Simulation summary

Compound; Case; Method; Remark; Result
beryllium-doped GaAlAs2 (P-4m2) with [Be_Ga] = 1.4×10²¹ cm⁻³ (12.5% of that sublattice); ordered alloy, periodic dopants in charge state q = 0, undoped lattice parameters from r2SCAN, w/o SOC; LAK on r²SCAN geometries; not checked against measurements; "doping-induced shift of the lowest level of the split conduction band edge 0.064 eV; unfolding weight of the lowest-energy CBM sublevel 50 %; E(2nd-lowest split CBM level, doped) − E_CBM(undoped) 0.274 eV; Bloch spectral weight of the next-to-lowest level of the split CB edge 46 %"
diamond (Fd-3m) with Sb on 0.781% of the C sites (1.4×10²¹ cm⁻³); periodic array of neutral dopants, at the undoped r2SCAN lattice, no spin-orbit coupling; HSE06 on r²SCAN geometries; not checked against measurements; "doping-induced shift of the lowest level of the split conduction band edge -0.259 eV; unfolding weight of the lowest-energy CBM sublevel 47 %; E(2nd-lowest split CBM level, doped) − E_CBM(undoped) -0.062 eV; Bloch spectral weight of the next-to-lowest level of the split CB edge 49 %"
tin-doped GaSb (F-43m) with a dopant concentration of 5.5×10²⁰ atoms/cm³ (3.12% of the gallium replaced); non-SOC calculation, ordered array of charge-neutral dopants, undoped r2SCAN+rVV10 cell parameters; LAK on r²SCAN geometries; not checked against measurements; "doping-induced shift of the lowest level of the split conduction band edge -0.086 eV; unfolding weight of the lowest-energy CBM sublevel 53 %; E(2nd-lowest split CBM level, doped) − E_CBM(undoped) -0.012 eV; Bloch spectral weight of the next-to-lowest level of the split CB edge 45 %"
C-doped GaAlAs2 (P-4m2, 3.12% of As sites substituted, 6.8×10²⁰ cm⁻³); ordered alloy, periodic dopants in charge state q = 0, undoped lattice parameters from r2SCAN, w/o SOC; TASK on r²SCAN geometries; not checked against measurements; "doping-induced shift of the lowest level of the split conduction band edge -0.105 eV; unfolding weight of the lowest-energy CBM sublevel 36 %; E(2nd-lowest split CBM level, doped) − E_CBM(undoped) 0.055 eV; Bloch spectral weight of the next-to-lowest level of the split CB edge 49 %; doping-induced shift of the third-lowest CBM sublevel 0.174 eV; spectral weight of the third-lowest split conduction-band-edge level 13 %"
nitrogen-doped InP (F-43m) with a dopant concentration of 3.1×10²⁰ atoms/cm³ (1.56% of the phosphorus replaced); non-SOC calculation, ordered array of charge-neutral dopants, undoped r2SCAN+rVV10 cell parameters; LAK on r²SCAN geometries; not checked against measurements; "doping-induced shift of the lowest level of the split conduction band edge -0.360 eV; unfolding weight of the lowest-energy CBM sublevel 57 %; E(2nd-lowest split CBM level, doped) − E_CBM(undoped) 0.310 eV; Bloch spectral weight of the next-to-lowest level of the split CB edge 40 %"
HfS2:Cl (space group P-3m1) with Cl substituting 2.08% of S, [Cl_S] = 6.2×10²⁰ cm⁻³; non-SOC calculation, bulk layered phase, ordered array of charge-neutral dopants, undoped lattice constants from r2SCAN+rVV10; r²SCAN on r²SCAN+rVV10 geometries; not checked against measurements; "doping-induced shift of the lowest level of the split conduction band edge -0.060 eV; unfolding weight of the lowest-energy CBM sublevel 28 %; E(2nd-lowest split CBM level, doped) − E_CBM(undoped) -0.012 eV; Bloch spectral weight of the next-to-lowest level of the split CB edge 62 %; doping-induced shift of the third-lowest CBM sublevel 0.141 eV; spectral weight of the third-lowest split conduction-band-edge level 9 %"
InAs (F-43m) with a substitutional nitrogen concentration of 1.1×10²¹ cm⁻³ (6.25% of the arsenic sublattice); non-SOC calculation, ordered array of charge-neutral dopants, undoped r2SCAN+rVV10 cell parameters; LAK on r²SCAN geometries; not checked against measurements; "doping-induced shift of the lowest level of the split conduction band edge -0.558 eV; unfolding weight of the lowest-energy CBM sublevel 81 %; E(2nd-lowest split CBM level, doped) − E_CBM(undoped) 1.543 eV; Bloch spectral weight of the next-to-lowest level of the split CB edge 11 %"
Mg-doped GaAlAs2 (P-4m2, 6.25% of Ga sites substituted, 6.8×10²⁰ cm⁻³); ordered alloy, periodic dopants in charge state q = 0, undoped lattice parameters from r2SCAN, w/o SOC; TASK on r²SCAN geometries; not checked against measurements; "doping-induced shift of the lowest level of the split conduction band edge 0.036 eV; unfolding weight of the lowest-energy CBM sublevel 49 %; E(2nd-lowest split CBM level, doped) − E_CBM(undoped) 0.099 eV; Bloch spectral weight of the next-to-lowest level of the split CB edge 29 %; doping-induced shift of the third-lowest CBM sublevel 0.602 eV; spectral weight of the third-lowest split conduction-band-edge level 10 %"
sulfur-doped AlAs (F-43m) with a dopant concentration of 3.4×10²⁰ atoms/cm³ (1.56% of the arsenic replaced); neutral dopants in a periodic supercell, undoped r2SCAN lattice parameters, without SOC; HSE06 on r²SCAN geometries; not checked against measurements; "doping-induced shift of the lowest level of the split conduction band edge -0.087 eV; unfolding weight of the lowest-energy CBM sublevel 31 %; E(2nd-lowest split CBM level, doped) − E_CBM(undoped) -0.026 eV; Bloch spectral weight of the next-to-lowest level of the split CB edge 66 %"
SiGe (F-43m) with S on 1.56% of the Ge sites (3.7×10²⁰ cm⁻³); ordered alloy, periodic array of neutral dopants, at the undoped r2SCAN lattice, site symmetry -43m, no spin-orbit coupling; r2SCAN meta-GGA; "not checked against measurements; another form is close in energy, and other methods may prefer it; its carriers are neither clearly free nor bound; the conduction band edge is ill-defined"; "doping-induced shift of the lowest level of the split conduction band edge -0.199 eV; unfolding weight of the lowest-energy CBM sublevel 45 %; E(2nd-lowest split CBM level, doped) − E_CBM(undoped) 0.041 eV; Bloch spectral weight of the next-to-lowest level of the split CB edge 24 %; doping-induced shift of the third-lowest CBM sublevel 0.174 eV; spectral weight of the third-lowest split conduction-band-edge level 30 %"
InGaZnO4 (R3m) with Ge on 25% of the Zn sites (3.1×10²¹ cm⁻³); crystal with Ga and Zn in separate layers, periodic array of neutral dopants, at the undoped r2SCAN lattice, site symmetry m, no spin-orbit coupling; r2SCAN meta-GGA; "not checked against measurements; the host is distorted throughout the cell; the conduction band edge is ill-defined"; "doping-induced shift of the lowest level of the split conduction band edge -0.990 eV; unfolding weight of the lowest-energy CBM sublevel 47 %; E(2nd-lowest split CBM level, doped) − E_CBM(undoped) 1.018 eV; Bloch spectral weight of the next-to-lowest level of the split CB edge 44 %"
AlSb (F-43m) with C on 3.12% of the Sb sites (5.4×10²⁰ cm⁻³); periodic array of neutral dopants, at the undoped r2SCAN+rVV10 lattice, no spin-orbit coupling; TASK on r²SCAN geometries; not checked against measurements; "doping-induced shift of the lowest level of the split conduction band edge -0.030 eV; unfolding weight of the lowest-energy CBM sublevel 74 %; E(2nd-lowest split CBM level, doped) − E_CBM(undoped) 0.101 eV; Bloch spectral weight of the next-to-lowest level of the split CB edge 12 %"